crystal & space group & system & method & remark & total magnetic moment per atom [μB/atom] & experimental value \\
\hline
FeGa & Cmcm & - & BEEF-vdW & not the ground state & 1.01 & - \\
NiIrBa$_2$O$_6$ & No. 139 & using the Sr$_2$IrNiO$_6$ cell parameters & DFT (r2SCAN) & - & 0.50 & - \\
L12 Mn$_3$Ge & No. 221 & - & r2SCAN+rVV10 & - & 2.32 & Mn3Ge (D0_22, I4/mmm): saturation moment per atom 0.23 μB (298 K, composition Mn3.4Ge) \\
HgMn$_3$S$_2$Se$_2$ & No. 160 & - & DFT (PBEsol) & not the ground state & 1.85 & - \\
Sr$_{2}$CuCoSi$_{2}$ (strontium copper cobalt silicide) & P$\bar{4}$m2, tetragonal & - & DFT (PBEsol) & - & 0.05 & - \\
Al$_2$NiPtCo$_2$ & No. 99 & - & DFT (PBEsol) & - & 0.23 & - \\
NiFeSi$_2$ & No. 123 & - & DFT (r2SCAN) & - & 0.36 & - \\
ReFe2Ni & P4/mmm & at 2.5 GPa & DFT (r2SCAN) & - & 0.87 & - \\
TiY$_3$O & No. 221 & - & PBEsol+SOC & doubtful: the run may have ended in a false, metastable or unconverged electronic or spin state & 0.00 & - \\
B2 TiCo & - & - & DFT (r2SCAN) & - & 0.45 & - \\
tetragonal manganese mononitride & - & ε$_{biax}$ = +2.4% in the (001) plane, all other strains zero & DFT (r2SCAN) & - & 0.00 & - \\
Pt$_8$IrCo$_3$ & No. 12 & - & DFT (PBEsol) & - & 0.71 & - \\